Computed values

crystal; symmetry; system; method; remark; result
hydroxylated α-Al2O3(0001) (15.3 bridging OH/nm²); -; "Cl atom (in HCl, which has no bond to the surface; bonded to H; accepting an H bond from O, donating an H bond to O) of reacted PCl3 (split into Cl2P (on O) and HCl (with H from the slab, with no bond to the surface)), areal coverage of 0.73 per square nanometer"; r²SCAN ΔSCF on r²SCAN+rVV10 geometries; "not checked against measurements; other products may be lower"; "EB(Cl 2p3/2) − EB(Cl 2p3/2, Cl bonded to P in PCl3 gas) -3.46 eV; Cl 2p3/2 CLS in the initial-state approximation, relative to Cl bonded to P in isolated PCl3 molecules -3.05 eV; final-state contribution to the Cl 2p3/2 core-level shift relative to Cl bonded to P in gas-phase PCl3 -0.41 eV"
a-HfO2 with W(110) top and bottom electrodes; -; "O atom (bonded to 2 Hf at 2.15 to 2.26 Å and 3 W at 2.20 to 2.58 Å; 1.6 Å into the amorphous HfO2 from the electrode's outer plane) in a stack"; LAK ΔSCF on r²SCAN geometries; "atoms' shifts narrowly missed their lab check; one small model of the interface; the stack has a lower, rebuilt form; the oxide's binding energies are probably too high"; O 1s BE (vs. EF, calibrated to one measured line) 531.20 eV
GaN with 12.5% cation-site Si doping compensated by 4.17% cation-site vacancies in the layered-hexagonal (h-BN-type) phase, layers held planar; -; zero pressure, one Ga40Si6N48 SQS; DFT (r2SCAN); not checked against measurements; total energy relative to the wurtzite structure 438.8 meV per formula unit
bond scission of adsorbed CH3C(O)O that gives CH3CO* and O* on iridium (111); -; -; r²SCAN+rVV10//rev-vdW-DF2; the same calculation in rev-vdW-DF2 missed its lab check; intrinsic activation energy of the surface step, from the adsorbed reactant 1.41 eV
the transition state of the gas-phase reaction Si(CH3)2(N(CH3)2)2 + HOSiH2OSiH2OH → Si(CH3)2(N(CH3)2)(OSiH2OSiH2OH) + HN(CH3)2; -; "singlet path; second reactant: a molecular model of a pair of neighbouring silanols; surface modeled: silica"; ωB97X-D3(BJ); -; "forming H–N bond length 1.03 Å; BO_Mayer(H–N) of the forming bond 0.89"
C4H2⁻(g) → CHCC(g) + CH⁻(g); -; parent molecule: butadiyne; ωB97M-V//ωB97X-D3(BJ); "not checked against measurements; the ion is at best metastable"; fragmentation energy at 0 K 7.09 eV
gas-phase dissociative electron attachment e⁻ + InEtCl2 → InCl2⁻ + C2H5; -; -; r²SCAN-D4//ωB97X-D3(BJ); not checked against measurements; reaction threshold energy from thermochemistry at 0 K -1.00 eV
α-quartz SiO2; -; Ag_i, charge 0, spin 1/2, about C2 symmetry, nucleus: Si with 4 O at 1.63 to 1.71 Å and 1 Ag at 2.46 Å, 2.46 Å from the atom with the most spin; r²SCAN on HSE06 geometries; "this charge is never the stable one; the isotropic part lacks core polarization"; "²⁹Si isotropic hyperfine coupling constant -198 MHz; anisotropic part b of the silicon-29 hyperfine interaction (where A∥ = a + 2b) -14.7 MHz"
HfO2 film on the Ga-terminated GaAs(001) substrate; -; "Hf atom (bonded to 6 O at 2.02 to 2.19 Å; 6.1 Å into the amorphous HfO2 from the interface) in a stack"; hybrid DFT (HSE06); one small model of the interface; IAO-derived net atomic charge q(Hf) in the ground state 1.52 e
(001) face of silicon (2×1 structure, rest of the surface covered with H); -; band of the Ge-H stretch of GeH bonded to Ge and two Si (one mode per cell) at the reacting site after the step NH3(g) → NH2* + H* (at the two atoms of one dimer (bare Ge and bare Ge)), lateral cell size 2.4 nm²; rev-vdW-DF2; "not checked against measurements; the product may have lower forms"; IIR per cell (E ⊥ surface) 22 km/mol
a-InGaO (In:Ga = 1:1); -; "O atom (bonded to 3 In and 1 Ga; 3.31 Å from the defect) at interstitial H (charge -1; as H on metal; nearest metals In at 1.8 Å, Ga at 2.1 Å, In at 2.3 Å, Ga at 3.3 Å and In at 3.4 Å)"; LAK on r²SCAN geometries; "such values missed their lab check; a learned potential made the glass; usually not the lowest form at this charge"; nuclear quadrupole coupling constant C_Q of ¹⁷O 4.18 MHz
wurtzite AlN with In on 4.17% of the cation sites and Lu on 4.17% of the cation sites; -; stress-free, one quasi-random Al44In2Lu2N48 cell; DFT (r2SCAN); the same calculation in r2SCAN+rVV10 missed its lab check; kt2 (electromechanical coupling) 7.1 %
β-Si3N4(0001) termination carrying 6.0 NH2 + 6.0 NH per nm²; -; "Si atom (in C4H12NSi; bonded to N and 2 C, and to N of the surface) of the adsorbed product of the step N-H* + SiMe2(NMe2)2 → N-SiMe2(NMe2)* + HNMe2, areal coverage of 0.67 per square nanometer"; r²SCAN+rVV10; the product may have lower forms; "silicon–nitrogen bond length 1.74 Å; minimum bond distance r_min(Si–C) 1.87 Å; distance from Si to its farthest bonded C neighbor 1.88 Å; bond length between adsorbate Si and surface N 1.72 Å; perpendicular height above the outermost heavy atom of the adsorbate-free substrate 1.7 Å"
the aqueous cleavage of the Si-O bond of Si(OSiH3)2F-OSiH3 (a cluster model of SiO2) by water; -; 3 further explicit waters, in pure water, associative path; B3LYP-D4/C-PCM; this method missed its lab check; rise in G at 25 °C evaluated between the same two points as the ωB97M-V barrier 72.8 kJ/mol
Ba7Al4Ge9; Fmm2; r2SCAN structure, axes c < a < b; hybrid DFT (HSE06); -; "product of bulk resistivity and electron mean free path for current along a, with constant mean free path 123 ×10⁻¹⁶ Ω m²; ρλ along the b axis at constant λ 103 ×10⁻¹⁶ Ω m²; ρλ along the c axis at constant λ 33.3 ×10⁻¹⁶ Ω m²; ratio λ/⟨σ⟩ of mean free path to direction-averaged conductivity (constant λ) 62.7 ×10⁻¹⁶ Ω m²"
clean Rh(111); -; "C atom (in CH3; bonded to 3 H, and to 3 Rh of the surface) of reacted AlMe2(OiPr) (split into C4H10AlO (on Rh) and CH3 (on Rh)), areal coverage of 1.01 per square nanometer"; RPBE ΔSCF on r²SCAN+rVV10 geometries; "not checked against measurements; other products may be lower"; C 1s BE shift referenced to C with 3 H and one Al as bonded neighbours in Me2Al(OiPr) vapour, after addition of the adsorbate-free substrate's work function -0.48 eV
Ge(110) surface with each topmost Ge atom bonded to one H atom; -; "etch step (*Ge)(*GeH)GeF2 + HF(g) + H2O(g) → (*Ge)GeF3 + *GeH2 + H2O(g) (HF breaking the Ge-Ge chain bond, with H2O as the proton's relay; once the site has reacted with 1 HF), periodic slab with a lateral area of 1.36 nm²"; HSE06-D3(BJ)//r²SCAN+rVV10; its k-points omit Γ, so the gap may be too wide; position of the slab's lowest empty electronic level after the step and loss of any gaseous product (vacuum level set to zero) -3.52 eV
amorphous InGaZnO4 of low density (5.53 g/cm³); -; O atom (neighbours Zn at 1.91 Å (which has 4 O), Zn at 2.04 Å (5 O), Zn at 2.06 Å (4 O), In at 2.14 Å (6 O)), defect-free, quenched sample 1, 1 eV broadening, energy scale calibrated to ZnO's measured peak; r²SCAN with half a core hole; "not checked against measurements; a learned potential made the glass"; "peak absorption cross section at the oxygen K edge (1st peak out of 4) 1.28 Mb; O K-edge XAS peak cross-section (peak 2 of 4) 0.80 Mb; O K-edge absorption cross section at the 3rd of 4 peaks 0.63 Mb; cross section at the 4th of 4 maxima in the O K-edge XANES 0.45 Mb"
tetragonal P42/nmc ZrO2 with Sc substituting 12.5% of the cation sites and F substituting 6.25% of the anion sites; -; zero pressure, one Zr28Sc4O60F4 SQS; DFT (r2SCAN); "not checked against measurements; the tetragonal cell has distorted in this method"; "shortest edge length of the pseudo-cubic unit cell 5.099 Å; intermediate pseudo-cubic cell parameter 5.104 Å; max(apc, bpc, cpc) 5.239 Å"
AlN(0001) fully covered by NH2 and NH3 in a 3:1 ratio, one per top Al site; -; reaction Mo(C6H6)2 → Mo(C6H6)* + C6H6, 10 Pa gas pressure, 1.00 nm² cell; transition-state theory on optB88-vdW//r²SCAN+rVV10; "r2SCAN+rVV10 missed its lab check on sticking probabilities; a lower path may exist; a structure isn't fully relaxed; an upper limit; from a constrained structure, not a true saddle; the polar slab has an unscreened field; with estimated vibrations"; "log10 of the site-normalized net reaction rate in s⁻¹ at 150 °C, with competing channels neglected -14.5; log10 of the site-normalized net reaction rate in s⁻¹ at 250 °C, with competing channels neglected -11.8; log10 of the site-normalized net reaction rate in s⁻¹ at 350 °C, with competing channels neglected -9.9; log10 of the site-normalized net reaction rate in s⁻¹ at 450 °C, with competing channels neglected -8.5"
wurtzite CoO(0001) with 5.7 bridging OH per nm² (a model of cobalt's native oxide); -; "reaction MoCl5 → MoCl4* + Cl* at a full inhibitor layer of aniline (bound by aniline + OH* → C6H6N* + H2O; 3.6 per nm²), less one molecule per cell,, 1.40 nm² cell, gas at 10 Pa"; transition-state theory on HSE06-D3(BJ)//r²SCAN+rVV10; "not checked against measurements; a higher saddle may lie on the way; a product has no bond to the surface, and might desorb; from a constrained structure, not a true saddle; its electronic state is in doubt; with estimated vibrations"; "log10 of the site-normalized net reaction rate in s⁻¹ at 250 °C, with competing channels neglected 4.1; log10 of the site-normalized net reaction rate in s⁻¹ at 400 °C, with competing channels neglected 4.1; log10 of the site-normalized net reaction rate in s⁻¹ at 550 °C, with competing channels neglected 4.0"
hexagonal GaN; -; B_Ga, N↑ − N↓ equivalent to 1 μB at q = +1 and 0 μB at q = 0; DFT (r2SCAN); one charge would lose its carrier to a band; "configuration-coordinate difference ΔQ between the q = +1 and q = 0 equilibrium geometries 3.72 amu^½ Å; largest atomic displacement between the +1 and 0 charge states 0.53 Å"
amorphous oxide with a metal composition of In:Ga:Zn = 3:1:1; -; "O atom (bonded to 3 In; 2.66 Å from the defect) at an O vacancy holding one H (charge -1; as H on metal; the missing O was bonded to 3 In; nearest metals In at 1.8 Å, In at 2.0 Å, In at 2.5 Å, Zn at 2.6 Å and In at 3.6 Å)"; LAK on r²SCAN geometries; "such values missed their lab check; a learned potential made the glass; metals trap two of the electrons, and in HSE06 such forms are almost never as stable as charge +1"; nuclear quadrupole coupling constant C_Q of ¹⁷O 4.71 MHz
clean Mo(110); -; "reaction Mo(PhEt)2 → Mo(PhEt)* + PhEt* (Mo(PhEt)2 = bis(ethylbenzene)molybdenum) at a full inhibitor layer of ethanol (bound by EtOH → C2H5O* + ½ H2; 5.9 per nm²), lateral cell area: 1.54 nm²"; rev-vdW-DF2//r²SCAN+rVV10; "not checked against measurements; the inhibitors move aside, over an unknown barrier"; reaction energy with the products still adsorbed, referenced to the separated reactants 0.20 eV